[HSE06 hybrid DFT] AlWO4 (P-421m): computed band gap = 0.00 eV
[HSE06 hybrid DFT] BaGe2As2 (P42mc), +3% [001]/[100] shear strain: computed band gap = 0.73 eV
[r2SCAN+rVV10] Ga5MgPt4 (Cm), uniaxial strain ε = +2% along [001]: computed band gap = 0.00 eV
[HSE06 hybrid DFT] AlW3Nb3Ti (R3): computed band gap = 0.00 eV
[DFT (PBEsol)] Cs4AuI2Cl (P-1), on the lattice of Rb4AuI2Cl: computed band gap = 3.29 eV
[DFT (PBEsol)] In4GaAlN3As3 (Cm): computed band gap = 0.00 eV
[HLE17] Li2CdSTe (P3m1): computed band gap = 1.48 eV
[vdW-DF3-opt1] silver metasilicate (P212121), uniaxial strain ε = +1.6% along [010]: computed band gap = 0.72 eV
[HSE12s] YAgAl (Imm2): computed band gap = 0.00 eV
[PBEsol+DMFT] CsCl-type CoSi (Pm-3m), -4.5% biaxial strain in the (001) plane: computed band gap = 0.00 eV
[HSE12s] SrLi2K2P2 (R-3m), (0001) in-plane biaxial strain of -2%: computed band gap = 0.00 eV
[HISS+SOC] IrFeYSi2 (I-4m2), +2% biaxial (001) strain at constant perpendicular cell length: computed band gap = 0.00 eV